Calculations on the orthorhombic CuGe2As3 (100) surface (space group Imm2) (5.9-Å-thick slab) with HSE06 yield a computed E_g of 0.00 eV.
With HSE06, we obtain for the tetragonal Rh5Pt3 (110) surface (space group P4/mmm) (3.8-Å-thick slab) a computed E_g of 0.00 eV.
With LDA, we obtain for the rhombohedral ScPt3Ga3 (0001) surface (space group R-3) (11.7-Å-thick slab) a computed E_g of 0.00 eV.
Calculations on the (010) surface of Rh2CuAl8 (space group C2/m) (20.4 Å film) with HISS yield a computed E_g of 0.00 eV.
With r²SCAN, we obtain for the (11-20) surface of TiVMo2N4 (space group P3m1) (5.6 Å film) a computed E_g of 0.00 eV.
With r²SCAN, we obtain for the trigonal MgCdZnSe3 (11-20) surface (space group P3m1) (6.2-Å-thick slab) a computed E_g of 2.44 eV.
Calculations on rhombohedral Pd3Tl2SeS (space group R3m) with LDA yield a computed E_g of 0.00 eV.
With r²SCAN+SOC, we obtain for the orthorhombic BaCaGe (100) surface (space group Pnma) (4.2-Å-thick slab) a computed E_g of 0.42 eV.
With HSEsol, we obtain for the (001) surface of YCu3P2 (space group C2/m) (19.0 Å film) a computed E_g of 0.00 eV.
Calculations on monoclinic VSn2Se6 (space group C2/m) with BEEF-vdW (remark: doubtful: the cells may differ in a second way, such as a distortion that only some of them made, so their differences needn't come from the stated change) yield a computed E_g of 0.00 eV.
Calculations on the (100) surface of MgTiO3 (space group P-1) (15.1 Å film) with HSE06 yield a computed E_g of 5.25 eV. When bulk MgTiO3 (R-3) is measured, the band gap is 3.7 eV (298 K).
Calculations on the tetragonal Ga2AsBi (110) surface (space group I-42d) (10.6-Å-thick slab) with HSE12s+SOC yield a computed E_g of 0.75 eV.